Computed values

ScAgTiS₄ [Imma] by HSE → calculated energy band gap 0.65 eV
Nb2CN [Cmc21], (110) surface, 12.4 Å film by GGA-PBEsol → calculated energy band gap 0.00 eV
HfZr2SnO8 [P-42m] by GGA-PBEsol (remark: doubtful: two programs disagree under PBEsol) → calculated energy band gap 3.87 eV
Ni₅Al(101̄0) surface [P6̄2m], 7.4 Å film by HISS → calculated energy band gap 0.00 eV
CoFe2Se4 [C2/m], (010) surface, 5.2 Å film by PBEsol+DMFT → calculated energy band gap 0.00 eV
ZrWCoSi₂(100) surface [I4̄m2], 7.5 Å film by HSE → calculated energy band gap 0.00 eV
K2MgSnTe4 [I-42m], (100) surface, 4.3 Å film by HSE → calculated energy band gap 2.51 eV
Au₄Ag₂Cd₃ [C2/m] by HSE → calculated energy band gap 0.00 eV
Sn₅Ge₃O₈ [Pmm2], freestanding sheet, 2 layers by HSE → calculated energy band gap 1.02 eV
TaO₂I [Cmcm], freestanding sheet, 2 layers by HSE06+D3 → calculated energy band gap 1.56 eV
RbCl₂(100) surface [I4/mmm], 4.5 Å film by HISS → calculated energy band gap 4.62 eV
yttria (Y₂O₃), slab model of the (001) surface, about 13 Å thick, with Sc for the outermost Y by HISS → calculated energy band gap 5.52 eV
Y₄PtZn₂Al(112̄0) surface [R3̄m], 5.0 Å film by HSE → calculated energy band gap 0.00 eV
Y2Pt6Al, (001) film, about 12 Å thick (on the ordered crystal's own axes) by MS1 → calculated energy band gap 0.00 eV
Pd7AlGe2 [I4/mmm], (100) surface, 8.0 Å film by r2SCAN+D3(BJ)-ATM → calculated energy band gap 0.00 eV
AgAl(001) surface [P2₁/m], 19.9 Å film by r2SCAN+D3(BJ)-ATM+SOC → calculated energy band gap 0.00 eV
calcium fluoride (CaF₂) [P4₂/mnm] by PBE0 → calculated energy band gap 9.70 eV; vs observed: CaF2 (Fm-3m): band gap = 12.6 eV
Cu2Al, (001) film, about 11 Å thick, with Ag for the outermost Al by HSE → calculated energy band gap 0.00 eV
Ca₂LaCu₄Ga₂ [C2/m] by HSE12 → calculated energy band gap 0.00 eV
Zr₃S₃Se₂Te [Cm] by rev-vdW-DF2 → calculated energy band gap 0.00 eV
zinc silicon nitride (ZnSiN₂) [I4̄2d] by r²SCAN → calculated energy band gap 3.79 eV
Ni2Ge [P-62m] by r²SCAN → calculated energy band gap 0.00 eV
hexagonal YH₃O₃ by HSE12s → calculated energy band gap 5.92 eV
Ti₂Sn(001) surface [Cmcm], 11.1 Å film by GGA-PBEsol → calculated energy band gap 0.00 eV
Mn₆Fe₆Pt₂CoNi [I4mm] by PBEsol+DMFT → calculated energy band gap 0.00 eV
Cs₂HOCl, slab model of the (010) surface, about 9 Å thick (on the ordered crystal's own axes), with K for the outermost Cs by HISS → calculated energy band gap 5.42 eV
AlPtNi₁₂Cu₂ [I4/mmm] by HSE → calculated energy band gap 0.00 eV
BaHfSe3 [Cmcm], (001) surface, 5.2 Å film by HSE → calculated energy band gap 2.01 eV
SrAg2GaS4, (100) film, about 10 Å thick (on the ordered crystal's own axes), with Te for the outermost S by r²SCAN → calculated energy band gap 0.00 eV
CsFe2P2 [I4/mmm] by HISS → calculated energy band gap 0.00 eV
Ca₂RuZn₆(0001) surface [P3̄m1], 11.6 Å film by GGA-PBEsol → calculated energy band gap 0.00 eV
Cu2NbVO6 [R3] by evGW@r2SCAN → calculated energy band gap 1.33 eV